compound	symmetry	case	theory	remark	result
MnAl2	C2/c	-	DFT-r2SCAN	-	average volume per atom 14.2 Å3/atom
barium scandium indium nitride (Ba3ScInN4)	P2_1/m	-	r2SCAN+rVV10	-	heat of formation -0.96 eV/atom
niobium cobalt boride (NbCoB)	Cmcm	-	DFT-r2SCAN	-	average volume per atom 11.2 Å3/atom
Mn5NiSi6	P21/m	-	DFT-r2SCAN	-	heat of formation -0.24 eV/atom
Sn4FeCd5Mg2O16	P1	-	r2SCAN+U	the magnetic order is undecided	largest local moment 3.48 Bohr magnetons; μ_0M_s 0.00 T; E(lowest non-FM order) − E(FM) -2 meV per magnetic atom
Na2TeO3(100) slab	P2_1/c	-	DFT-r2SCAN	-	surface energy 0.24 J m⁻²
platinum silicide (Pt3Si)	Cmcm	-	DFT-r2SCAN	-	net magnetic moment μ 0.00 Bohr magnetons per atom
stannite SnCdCu2S4	-	-	r2SCAN+rVV10	-	average volume per atom 20.9 Å3/atom
BaSrY2S5	Pbam	-	DFT-r2SCAN	-	average volume per atom 26.9 Å3/atom
silver iridium oxide (Ag2Ir2O5)	P2/m	-	DFT-r2SCAN	-	theoretical density 10.53 g/cc; energy relative to competing phases 22 meV atom⁻¹; E_coh 4.46 eV/atom; total density of states (TDOS) at EF 0.44 per eV per atom
Hf-Tc-Pd compound Hf2TcPd	Fm-3m	-	DFT-r2SCAN	-	heat of formation -0.63 eV/atom
manganese tungsten nitride (Mn3WN4)	P-43m	-	DFT-r2SCAN	-	net magnetic moment μ 0.00 Bohr magnetons per atom
lithium oxide (LiO2)	Cccm	-	DFT-HSE06	-	calculated bandgap energy 2.77 eV
AlP3O6F6	R-3c	-	DFT-HSE06	-	calculated bandgap energy 7.93 eV
iridium copper silicide (IrCuSi2)	Pmn2_1	-	DFT-r2SCAN	-	heat of formation -0.32 eV/atom
CuMnTeO5F	Pna21	-	r2SCAN+U	-	theoretical density 5.68 g/cc; energy relative to competing phases 8 meV atom⁻¹
niobium vanadium oxide (Nb2VO6)	P4_2/mnm	-	r2SCAN+U	-	heat of formation -2.87 eV/atom
magnesium tin boride (Mg4SnB2)	Amm2	-	DFT-r2SCAN	-	net magnetic moment μ 0.00 Bohr magnetons per atom
Sc-Zr-Mn-Co compound ScZrMn3Co	Cm	double counting: fixed, bands: pbesol, kelvin: 600	PBEsol+DMFT at 600 K with a fixed double counting, paramagnetic	-	band gap of the paramagnetic state from DMFT 0.0 eV; mass enhancement m*/m from DFT+DMFT 3.09; γ per formula unit (DMFT) 112.6 mJ/(mol K²); DMFT local moment m_loc on long timescales 1.90 Bohr magnetons; equal-time local moment from DMFT 2.71 Bohr magnetons
Cu3Mg2GaO8	P4332	-	DFT-r2SCAN	-	theoretical density 5.06 g/cc; energy relative to competing phases 23 meV atom⁻¹; E_coh 4.45 eV/atom
TaBaNS2	P4mm	-	r2SCAN+rVV10	-	bulk elastic modulus 82 GPa
LiBO2	P4_12_12	-	DFT-r2SCAN	-	net magnetic moment μ 0.00 Bohr magnetons per atom
La-Th compound La2Th3	R-3m	-	r2SCAN+rVV10	-	theoretical density 9.87 g/cc; energy relative to competing phases 10 meV atom⁻¹; E_coh 5.49 eV/atom; total density of states (TDOS) at EF 1.32 per eV per atom
CuAl2-type FeGe2(101) slab	-	-	DFT-PBEsol	-	electron work function 4.52 eV